{"formula": "NbPdPt6", "sg": "#69", "xc": "r²SCAN", "resistivity times mean free path along worst axis [×10⁻¹⁶ Ω m²]": 19.0}
{"formula": "Sr2TmRuO6", "sg": "P21/c", "xc": "r2SCAN shifted to the HSE06 gap", "refractive index at 589 nm (at 10° from a)": 2.34, "refractive index at 589 nm (along b)": 2.35, "refractive index at 589 nm (nearly perpendicular to the ab plane)": 2.40}
{"formula": "La2Ru2Ga2C", "sg": "C2/m", "xc": "r²SCAN", "field gradient Vzz (C) [×10²¹ V/m²]": -3.13, "field gradient's asymmetry (C)": 0.29}
{"formula": "Ti3Ni2Rh", "sg": "#10", "xc": "r²SCAN", "interband ε2 (3 eV)": 22, "interband ε2 (5 eV)": 12}
{"formula": "Gd6NiCl10", "sg": "#2", "xc": "r2SCAN+rVV10", "electron density of states mass [m_e]": 1.7, "effective density of conduction states at 300 K [per cm³]": 5.7e+19, "distance to the next conduction band of its spin [eV]": 0.09, "hole mass [m_e]": 1.8, "hole density of states mass [m_e]": 2.6, "effective density of valence states at 300 K [per cm³]": 1e+20}
{"formula": "Rb2TeF8", "sg": "Imm2", "xc": "r²SCAN", "mean Bader basin volume (Rb) [Å³]": 26.4, "mean Bader basin volume (Te) [Å³]": 7.5, "mean Bader basin volume (F) [Å³]": 14.9}
{"formula": "Ba3SrAl8", "sg": "#160", "xc": "r²SCAN", "electrons per atom (filled shells, Ba 5p)": 5.9, "band centre from the Fermi level (filled shells, Ba 5p) [eV]": -13.55, "electrons per atom (filled shells, Al 3p)": 2.5, "band centre from the Fermi level (filled shells, Al 3p) [eV]": -2.34}
{"formula": "CsNaZnCl4", "sg": "#11", "xc": "r2SCAN+rVV10", "nearest neighbours (Zn–Cl) [Å]": 2.23, "nearest neighbours (Na–Cl) [Å]": 2.70, "nearest neighbours (Cs–Cl) [Å]": 3.30}